First-principles data

transition-state theory on optB88-vdW//r2SCAN+rVV10 (no better than guessing on published processes) run on clean Cu(111) surface versus an a-Ta2O5 surface with 4.7 OH groups per nm², initial uptake of tetraisopropoxohafnium with no inhibitor, precursor at 10 Pa (remark: r2SCAN+rVV10 missed its lab check on sticking probabilities; first steps on ideal surfaces, not a film's selectivity; one patch of a glass that a learned potential made; the slab has a lower form; this approach missed its lab check on selectivity; uptake on Cu(111) may be too high; uptake on Ta2O5 may be too high) finished: log10 of the Cu(111)/Ta2O5 uptake rate ratio at 150 °C = 0.0